{"compound": "In3AlP2As2", "space_group": "Amm2", "system": "+0.5% uniaxial strain along [001]", "method": "DFT (r2SCAN)", "lowest optical phonon at the zone centre (negative if imaginary) [cm⁻¹]": 47.56}
{"compound": "K2NaAuO", "space_group": "P4/mmm", "method": "DFT (PBEsol)", "lowest optical phonon at the zone centre (negative if imaginary) [cm⁻¹]": 33.14}
{"compound": "RbYRuH6", "space_group": "F-43m", "system": "on the lattice of KYRuH6", "method": "DFT (r2SCAN)", "lowest optical phonon at the zone centre (negative if imaginary) [cm⁻¹]": 104.5, "mean electronic relative permittivity": 4.998, "long-wavelength refractive index (mean over directions)": 2.236, "birefringence (extraordinary less ordinary index)": 0.000}
{"compound": "LiCo2Si", "space_group": "Fm-3m", "method": "MACE-MPA-0 (machine-learned potential)", "lowest optical phonon at the zone centre (negative if imaginary) [cm⁻¹]": 213.3}
{"compound": "BaSr2As2", "space_group": "P-3m1", "method": "DFT (r2SCAN)", "lowest optical phonon at the zone centre (negative if imaginary) [cm⁻¹]": 66.76}
{"compound": "ordered Cd0.4Zn0.6Te", "space_group": "I-4m2", "method": "bond-order (force field)", "lowest optical phonon at the zone centre (negative if imaginary) [cm⁻¹]": 44.43}
{"compound": "zirconium triselenide", "space_group": "P2_1/m", "system": "-1.5% biaxial strain in the (001) plane", "method": "r2SCAN+D3(BJ)", "lowest optical phonon at the zone centre (negative if imaginary) [cm⁻¹]": 46.04}
{"compound": "L10 FePt", "space_group": "P4/mmm", "method": "hybrid DFT (HSE06)", "lowest optical phonon at the zone centre (negative if imaginary) [cm⁻¹]": 163.8}
{"compound": "ordered Zn0.5Hg0.5Se", "space_group": "Cm", "system": "+2% uniaxial strain along [001]", "method": "DFT (PBEsol)", "lowest optical phonon at the zone centre (negative if imaginary) [cm⁻¹]": 19.35}
{"compound": "HgGa4P4Se", "space_group": "R3m", "system": "-0.75% biaxial strain in the (0001) plane", "method": "PET-MAD-S 1.6 (machine-learned potential)", "lowest optical phonon at the zone centre (negative if imaginary) [cm⁻¹]": 23.82}
{"compound": "MgCu2GeTe4", "space_group": "I-42m", "system": "at 6 GPa", "method": "DFT (r2SCAN)", "lowest optical phonon at the zone centre (negative if imaginary) [cm⁻¹]": 32.67}
{"compound": "Ga5N2As3", "space_group": "R3m", "system": "at 9 GPa", "method": "DFT (PBEsol)", "lowest optical phonon at the zone centre (negative if imaginary) [cm⁻¹]": 35.44}
{"compound": "HfPd6Zn", "space_group": "P4/mmm", "system": "+1.5% biaxial strain in the (001) plane, other dimensions held", "method": "DFT (r2SCAN)", "lowest optical phonon at the zone centre (negative if imaginary) [cm⁻¹]": 92.43}
{"compound": "VZr2", "space_group": "P6/mmm", "method": "SevenNet-0 (machine-learned potential)", "lowest optical phonon at the zone centre (negative if imaginary) [cm⁻¹]": -83.59}
{"compound": "HgMg3STe3", "space_group": "Amm2", "method": "DFT (PBEsol)", "lowest optical phonon at the zone centre (negative if imaginary) [cm⁻¹]": 20.95}
{"compound": "AgSnSb", "space_group": "F-43m", "method": "DFT (r2SCAN)", "lowest optical phonon at the zone centre (negative if imaginary) [cm⁻¹]": 45.28}